β-silicon nitride (P63/m), point defect Os_Si, charge +2, spin 1, about Cs symmetry, nucleus: Os with 4 N at 1.81 to 1.89 Å, part of the defect and with the most spin by DFT-HSE06 (remark: the ground state is unsure) => net spin on the atom (in its Voronoi cell) 1.043 electrons, net s spin on the atom (in its PAW sphere) 0.055 electrons, net p spin on the atom (in its PAW sphere) 0.009 electrons, net d spin on the atom (in its PAW sphere) 1.026 electrons, net f spin on the atom (in its PAW sphere) -0.004 electrons
wurtzite-structured Zn0.67Mg0.33O(0001) thin film with zirconium (0001) top and bottom electrodes shorted together, monodomain ordered-alloy slab of 8 cation planes, minority cations forming zigzag chains, hcp Zr strained to be commensurate with the slab by r2SCAN+rVV10 (remark: not checked against measurements; an interface reacted) => out-of-plane strain in the film's middle (relative to the bulk at the same in-plane lattice) 0.4 %
HfO2 (hafnium oxide) (Pca21), O_i-O_i associate, charge -1, spin 1/2, about C1 symmetry, nucleus: Hf with 7 O at 2.05 to 2.24 Å, 2.05 Å from the atom with the most spin by r2SCAN on HSE06 geometries (remark: this charge is never the stable one; the electron may be partly the host's own) => net spin on the atom (in its Voronoi cell) -0.009 electrons
wurtzite GaN alloyed with Ca and Ge at 4.17% and 4.17% of the cation sites, respectively, zero pressure, one Ga44Ca2Ge2N48 SQS by DFT-HSE06 (remark: this method missed its lab check) => calculated band gap (counting any defect levels) 3.07 eV
amorphous In-Ga-Zn oxide (In:Ga:Zn = 2:1:2), Ga atom (with a share of the trapped electrons; neighbours O at 1.85, 1.85 and 1.91 Å; nearest metal Zn at 2.72 Å; 1.6 Å from the defect) at an O vacancy (charge 0; the missing O was bonded to 1 In, 1 Ga and 1 Zn; nearest metals Ga at 1.6 Å, In at 1.6 Å, Zn at 2.0 Å, In at 3.3 Å and Zn at 3.4 Å) by LAK on r2SCAN geometries (remark: such values missed their lab check; a learned potential made the glass) => quadrupole coupling C_Q of ⁷¹Ga 11.0 MHz, field-gradient asymmetry η 0.70
bixbyite yttrium oxide, Hf_Y-Zr_Y associate, q = +1, S = 1/2, 6-fold and 6-fold coordinated Y sites with mean O–Y distances of 2.28 and 2.28 Å, approximate C1 symmetry by DFT-HSE06 => net spin on all the Hf atoms 0.01 electrons, net spin on all the O atoms 0.39 electrons, net spin on all the Y atoms 0.30 electrons, net spin on all the Zr atoms 0.30 electrons
amorphous In-Zn oxide (In:Zn = 1:5), O atom (bonded to 1 In and 3 Zn; to 2 In and 2 Zn without the defect; 2.80 Å from the defect) at an O vacancy holding one H (charge -1; as H on metal; the missing O was bonded to 2 In and 1 Zn; nearest metals In at 1.7 Å, Zn at 1.8 Å, In at 2.6 Å, Zn at 2.8 Å and In at 3.0 Å) by HSE06 on r2SCAN geometries (remark: such values missed their lab check; a learned potential made the glass; it may ionize in a larger cell; metals trap two of the electrons, and in HSE06 such forms are almost never as stable as charge +1) => quadrupole coupling C_Q of ¹⁷O 2.26 MHz
Ta on the Al site at the coincidence interface between NiAl(110) and O-terminated α-quartz SiO2(0001), 1 solute per 1.74 nm², 15:8 surface unit cell match, twist angle 30°, SiO2 strain 2.9% and 0.8% by DFT-r2SCAN (remark: not checked against measurements; an idealized interface, with no sites tried inside the SiO2; the partner has distorted) => segregation energy from a substitutional site in bulk NiAl (negative if bound) (most stable site) -1.02 eV
hydroxylated monoclinic ZrO2 (-111) facet with 4.5 μ-OH groups per nm², S atom (in OS; bonded to O, and to 2 O of the surface) of reacted SOCl2 (split into OS (on O and Zr), HCl (with H from the slab, on Zr) and Cl (on Zr)), surface coverage 0.75 nm⁻² by r2SCAN on r2SCAN+rVV10 geometries (remark: other products may be lower) => Bader charge of S (ground state) 2.48 e, Bader charge of S (with the core hole, counting its charge) 1.92 e, adsorbate's gain of Bader electrons with the core hole (which overstates the charge transfer) 1.03
CdS (cadmium sulfide) (F-43m), tensile loading in the [110] direction, uniaxial stress state by DFT-r2SCAN => Young's modulus (at small strain) 49 GPa
transition structure for the gas-phase insertion reaction between HfF4 and SiHCl to give Hf(SiHClF)F3, step 2 of 2 on the singlet surface by ωB97X-D3(BJ) => Hf-F distance (bond that the reaction breaks) 2.61 Å, Hf-F Mayer bond order (bond that the reaction breaks) 0.12, Hf-Si distance (bond that the reaction forms) 2.65 Å, Hf-Si Mayer bond order (bond that the reaction forms) 0.87, Si-F distance (bond that the reaction forms) 1.67 Å, Si-F Mayer bond order (bond that the reaction forms) 0.91
interstitial Si near the interface of Si4O5N2 on Si(001), 1.6 Å into the Si from interface 1, bonded to 1 N + 1 O + 1 Si at charge +2, bonded to 2 Si at charge -1 by DFT-r2SCAN (remark: one site in one model; the defect moves or rebonds away from this site; its depth differs with its charge; the same calculation in HSE06 missed its lab check) => effective correlation energy U (charge +1) -1.20 eV, effective correlation energy U (charge 0) 2.61 eV